Computed values

the reaction CH3CH(CH3)O* → CH3CHCH3* + O* on Si/Ti-terminated Ti5Si3(0001) was studied in optB88-vdW//rev-vdW-DF2 (remark: not checked against measurements; the program warned about an electronic state; an adsorbed atom has sunk below the surface), where its energy change of the surface reaction, each species adsorbed on its own equals -2.32 eV.
The reaction NH* → N* + H* (decomposition of an adsorbed fragment; the group's H moves to a surface Ge atom that is two bonds from its site) bridging the two atoms of one dimer (Ge and Ge) on otherwise clean Ge(001)-2×1 (2.56 nm² cell) was studied in rev-vdW-DF2//r²SCAN+rVV10 (remark: not checked against measurements; a state with two lone dangling bonds may have a lower, spin-polarized form; its electronic state is in doubt; other bonds change too; the surface rearranged as it relaxed), where its net energy change on reaction, ΔE equals 0.67 eV.
Within r²SCAN+rVV10//rev-vdW-DF2, the reaction Mo(cyclo[CCHCHCHCH])(Cp)* → Mo(Cp)* + cyclo[CCHCHCHCH]* on Mo/Si-terminated tetragonal MoSi2(110) (remark: this method puts whole depositions too far uphill; an adsorbate's ring lies on the surface, and has nearly left its metal) is found to have an energy change of the surface reaction, each species adsorbed on its own of 0.25 eV.
the reaction Mo((CH3)3CN)(N(CH3)2)2* → Mo((CH3)3CN)(N(CH3)2)* + N(CH3)2* on Si-terminated Mo5Si3(110) was studied in r²SCAN+rVV10//rev-vdW-DF2 (remark: this method puts whole depositions too far uphill; a ligand is bound by another atom than usual), where its energy change of the surface reaction, each species adsorbed on its own equals -1.37 eV.
Within rev-vdW-DF2, CoI* → Co* + I* on Co(0001) (remark: this method puts whole depositions too far uphill) is found to have an energy change of the surface reaction, each species adsorbed on its own of -0.12 eV.
Within RPBE//rev-vdW-DF2, decomposition of adsorbed CH₃OH to adsorbed CH₃ and adsorbed OH on the Ir(100) surface (remark: not checked against measurements) is found to have an energy change of the surface reaction, each species adsorbed on its own of -0.44 eV.
Within rev-vdW-DF2, SiI₃ transfer from adsorbed cyclo[CH(SiI₃)CHCHCHCH] to the Si-terminated C49-TiSi₂(021) surface (axes a < c < b) to leave adsorbed Cp (remark: not checked against measurements; the surface itself rearranges; an adsorbate has partly split) is found to have an energy change of the surface reaction, each species adsorbed on its own of -0.74 eV.
Within rev-vdW-DF2, the reaction Mo(NH3)P* → Mo(NH3)* + P* on Mo/N-terminated β-Mo2N(001) (remark: this method puts whole depositions too far uphill) is found to have an energy change of the surface reaction, each species adsorbed on its own of 0.10 eV.
Within r²SCAN+rVV10//rev-vdW-DF2, the reaction Si3H8* + F* → SiH3SiH2SiH2* + HF* on Si-terminated TaSi2(10-12) precovered with 15.7 F per nm² (1.53 nm² cell) (remark: not checked against measurements; the surface itself rearranges; the layer rearranges into a lower form than its reference; an adsorbed state may be short-lived; it may split as it lands; the layer rearranges into a higher form than its reference, and a lower one may exist; the layer has a lower arrangement that the search missed; the search may have missed a lower arrangement of the layer; may include a further rebuilding of the surface) is found to have an energy change of the surface reaction, each species adsorbed on its own of 1.91 eV.
the reaction Ni(CH2CHCH2)* → Ni(CH2CHCH)* + H* on Ni(111) was studied in optB88-vdW//rev-vdW-DF2 (remark: this method puts whole depositions too far uphill), where its energy change of the surface reaction, each species adsorbed on its own equals 0.13 eV.
the reaction SiH2SiH2* → 2 SiH2* on Ni-terminated δ-Ni2Si(100) (axes b < a < c) precovered with 2.9 PF3 per nm² (1.05 nm² cell) was studied in rev-vdW-DF2 (remark: not checked against measurements; the layer rearranges into a higher form than its reference, and a lower one may exist), where its energy change of the surface reaction, each species adsorbed on its own equals 0.18 eV.
Within rev-vdW-DF2, the reaction HI* → H* + I* on Al-terminated Al3Ta(110) precovered with 6.5 I per nm² (1.4 nm² cell) (remark: not checked against measurements; the surface itself rearranges; the layer rearranges into a lower form than its reference; the layer rearranges into a higher form than its reference, and a lower one may exist; an adsorbed state may be short-lived; the layer has a lower arrangement that the search missed; the products may have a lower form, or attract) is found to have an energy change of the surface reaction, each species adsorbed on its own of -0.30 eV.
Within rev-vdW-DF2, the reaction Ni(Me-amd)* → Ni* + Me-amd* on Si-terminated NiSi2(111) precovered with 5.2 CH3 per nm² (1.15 nm² cell, Me-amd: N,N'-dimethylacetamidinate) (remark: this method puts whole depositions too far uphill) is found to have an energy change of the surface reaction, each species adsorbed on its own of 0.23 eV.
Within rev-vdW-DF2 on r²SCAN+rVV10 geometries, the reaction Ga-O + H2O → Ga-OH + H-O of one molecule with one Ga-O bond in amorphous InGaZnO₄ network (min. found across such bonds) (remark: the same calculation in r2SCAN+rVV10 missed its lab check on reaction energies; a learned potential made the glass; the search is unsure in glasses with a metal; the attacked bond doesn't fully break) is found to have a product-state energy with the free molecule plus empty glass as the zero of energy (negative = more stable) of -0.90 eV.
the reaction Hf(NH3)Cp2Cl2* → Hf(HCl)(NH2)Cp2Cl* on Hf/N-terminated HfN(100) was studied in rev-vdW-DF2 (remark: this method puts whole depositions too far uphill; an adsorbate's ring lies on the surface, and has nearly left its metal), where its energy change of the surface reaction, each species adsorbed on its own equals -0.20 eV.
the reaction Si₂H₆* + I* → SiH₃SiH₂* + HI* on Mo(321) precovered with 5.4 I per nm² (A = 1.11 nm²) was studied in optB88-vdW//rev-vdW-DF2 (remark: not checked against measurements; the layer rearranges into a higher form than its reference, and a lower one may exist; an adsorbed state may be short-lived; it may split as it lands; an adsorbate has partly split), where its energy change of the surface reaction, each species adsorbed on its own equals 0.35 eV.
Within rev-vdW-DF2, the surface reaction Al(Me-amd)I2* ⟶ AlI₂* + Me-amd* on an Al-terminated Ni₂Al₃(101̄1) slab (Me-amd: N,N'-dimethylacetamidinate) (remark: this method puts whole depositions too far uphill; an adsorbate has partly split) is found to have an energy change of the surface reaction, each species adsorbed on its own of -0.08 eV.
Within RPBE//rev-vdW-DF2, the reaction CH3CH2OH* → CH2CH2OH* + H* on Ru(0001) precovered with 1.3 hfac per nm² (1.59 nm² cell, hfac: hexafluoroacetylacetonate) (remark: not checked against measurements) is found to have an energy change of the surface reaction, each species adsorbed on its own of 0.23 eV.
the reaction cyclo[CH(SiI)CHCHCHCH]* → (Cp)* + SiI* on Co/Si-terminated CoSi2(110) was studied in RPBE//rev-vdW-DF2 (remark: not checked against measurements), where its energy change of the surface reaction, each species adsorbed on its own equals -0.61 eV.
Within RPBE//rev-vdW-DF2, cleavage of HCN* into CH* and N* on Al₃Sc(111) with Al/Sc termination and 12.1 preadsorbed N per nm² (A = 1.16 nm²) (remark: not checked against measurements; the surface itself rearranges; the layer rearranges into a higher form than its reference, and a lower one may exist; the layer rearranges into a lower form than its reference; the layer has a lower arrangement that the search missed; may include a further rebuilding of the surface) is found to have an energy change of the surface reaction, each species adsorbed on its own of -1.56 eV.
Within r²SCAN+rVV10//rev-vdW-DF2, decomposition of adsorbed CHCCH(CH)O to adsorbed CHCHO and adsorbed CHC on the Rh(100) surface (remark: not checked against measurements) is found to have an energy change of the surface reaction, each species adsorbed on its own of -1.03 eV.
Within r²SCAN+rVV10, the etch step *OH + *OH → *O + H2O(g) (H2O forming from OH and a neighbouring OH; once the site has reacted with 2 HCl) on bare monoclinic ZrO2(001) (1.07 nm² cell) (remark: not checked against measurements; the initial surface may have a lower form; the surface is metastable, as it has a lower form) is found to have a reaction energy ΔE with the products at infinite separation of 1.86 eV.
The reaction O-H* + O-Ni(acac)* → (O)2Ni* + Hacac (later ligand exchange; following O-H* + Ni(acac)2 → O-Ni(acac)* + Hacac; the grafted Ni is bonded to one O, one OH and one Si of the surface) on amorphous SiO2 with 4.1 OH per nm² (1.45 nm² cell) was studied in RPBE//r²SCAN+rVV10 (remark: not checked against measurements; a second program differs on some of this step's energies; a structure isn't fully relaxed; its electronic state is in doubt; one patch of a glass that a learned potential made), where its reaction energy with products at infinite separation equals 2.08 eV and its E_des of the gaseous product equals 1.41 eV.
the reaction SiH3Cl* → SiH3* + Cl* on Si-terminated MnP-type RhSi(011) (axes b < a < c) precovered with 4.4 CH2CHCH2 per nm² (A = 1.58 nm²) was studied in optB88-vdW//rev-vdW-DF2 (remark: not checked against measurements; an adsorbed state may be short-lived; the layer rearranges into a higher form than its reference, and a lower one may exist), where its energy change of the surface reaction, each species adsorbed on its own equals -0.08 eV.